DFT results

| Crystal | Space group | Theory | Gap slope with pressure [meV/GPa] | Calculated gap slope with log volume [eV] | Calculated least direct gap slope with log volume [eV] | Hydrostatic bulk modulus [GPa] |
|---|---|---|---|---|---|---|
| C15H12BrFN2O4 | P1 | r²SCAN+rVV10 | -96.7 | 1.23 | 0.90 | 12.8 |
| CdAs2O6 | P-31m | DFT-r2SCAN | 45.1 | -6.32 | -8.09 | 140 |
| C14H10HgN6S2 | C2/c | r²SCAN+rVV10 | -76.0 | 0.75 | 0.56 | 9.9 |
| Pb(SeO3)2 | P21/c | DFT-r2SCAN | 100 | -3.12 | -2.60 | 31.1 |